DFT results

Crystal; Space group; Functional; Remark; ΔH_mix relative to V2Au (C2/m) and Nb2Au (C2/m) [meV per atom]
intermetallic Nb5V3Au4; P1, #1; HISS; doubtful: the cell and its end members may not have kept one structure; -3.495